Computed values

compound & space group & method & bulk modulus K [GPa] & experiment \\
\hline
hexagonal Sc₂SnC & P6₃/mmc & r2SCAN+rVV10 & 103 & - \\
Ti2SnO6 & Pbcn & r2SCAN+U+rVV10 & 225 & - \\
tetragonal LaMnSi & P4/nmm & GGA-PBEsol & 59 & - \\
rhombohedral Ca₃VO₆ & R-3 & r²SCAN & 114 & - \\
chalcopyrite ZnSiN₂ & - & r²SCAN & 217 & - \\
orthorhombic ZrTi₂Ge & Cmcm & r²SCAN & 126 & - \\
triclinic AgCrO₄ & P-1 & r2SCAN+U & 33 & - \\
Ta2Mn3Ru & P63/mmc & r²SCAN & 178 & - \\
tetragonal Mg₂HgZnSe₄ & I-42m & r2SCAN+rVV10 & 55 & - \\
orthorhombic CaMgO₂ & Pmmn & r²SCAN & 136 & - \\
tetragonal Sc₂Rh₅BeB₂ & P4/mbm & r²SCAN & 209 & - \\
Sc2TeSe2 & Immm & r²SCAN & 47 & - \\
trigonal Cd₂MnTe₃ & P3m1 & r²SCAN & 40 & - \\
tetragonal ordered Sn₀.₅Si₀.₅O₂ & I-4 & r²SCAN & 20 & - \\
K6CuSi2O8 & P-1 & r2SCAN+rVV10 & 45 & - \\
hexagonal Mn₃Fe₂Si₃ & P6₃/mcm & r²SCAN & 161 & - \\
orthorhombic Hf₂Zr₃In₃ & Immm & r²SCAN & 105 & - \\
monoclinic CsFeF₃ & C2/c & r2SCAN+U & 57 & - \\
monoclinic Sr₂BeO₃ & C2/c & r²SCAN & 86 & - \\
tetragonal Ti₃Pd₅ & P4/mmm & r²SCAN & 177 & - \\
Zr2V2C3 & R-3m & r²SCAN & 215 & - \\
tetragonal BaAu₃Ge & P4/nmm & r²SCAN & 73 & - \\
monoclinic Li₂SO₄·H₂O & P2₁ & r²SCAN & 31 & bulk modulus 25.4 GPa (single crystal, 298 K, Reuss value from measured single-crystal elastic constants) \\
trigonal ZrNb₂C₃ & P-3m1 & r²SCAN & 284 & - \\